Ti4CO2N [P4/mmm], 1 + 1 superlattice; r2SCAN; DOS near EF (about ±0.4 eV): 0.510 states/eV per atom
CoFeAl4 [P4/mmm]; PBEsol; DOS near EF (about ±0.4 eV): 0.407 states/eV per atom; spin polarization ratio near the Fermi energy: -16.48 %; Voigt–Reuss–Hill shear modulus: 89.59 GPa; Young's modulus (Voigt–Reuss–Hill average): 225.0 GPa; second-order elastic constant C11: 208.8 GPa; second-order elastic constant C12: 146.4 GPa
CuAl2-type Ta2Ni [I4/mcm]; r2SCAN (remark: doubtful: two programs disagree under PBEsol); k at 589 nm: 3.740; k at 193 nm: 2.478
Zr6SnPb [P-3m1], 2 + 2 superlattice; optB88-vdW; DOS near EF (about ±0.4 eV): 1.012 states/eV per atom
Hf2Nb2C2SeS [P-6m2], 1 + 1 superlattice; PET-OMAD-S (machine-learned potential); mean atomic volume: 14.4 Å3/atom
La2Y2GePTe2 [Cmmm], 1 + 1 superlattice; r2SCAN; crystallographic density Dx: 5.727 g/cm^3; ⟨dNN⟩: 3.042 angstrom; lattice parameter a: 8.798 angstrom; b lattice parameter: 12.22 angstrom; lattice constant c: 4.394 angstrom; average bond length from La to its 6 closest atoms: 3.091 angstrom
A15 Nb3Si [Pm-3n]; LDA (remark: doubtful: it includes the strain energy of another functional's geometry); heat of formation: -0.40 eV per atom
Zr6CdIn [F4_132], 2 + 2 superlattice; PBEsol (remark: doubtful: the average over energy may be far from the value at the Fermi level itself, and can even change the other way); DOS near EF (about ±0.4 eV): 0.956 states/eV per atom
TaTi [P-6m2], 1 + 1 superlattice; vdW-DF-C09; mean atomic volume: 17.4 Å3/atom
MnNi4Cu3 [P4/mmm]; PBEsol; DOS near EF (about ±0.4 eV): 1.040 states/eV per atom; spin polarization ratio near the Fermi energy: 17.97 %; maximum atom-resolved spin moment: 2.869 μB; magnetocrystalline anisotropy energy E_MCA (positive favors an easy axis): -0.007 meV per atom; MAE per unit volume (positive for easy-axis anisotropy): -0.096 MJ/m³; orbital magnetic moment μL of the most magnetic species: 0.015 μB
gallium orthovanadate [I-4]; LDA+U; calculated bandgap: 3.78 eV
PrNi2In [Pmma]; r2SCAN; mean atomic volume: 18.6 Å3/atom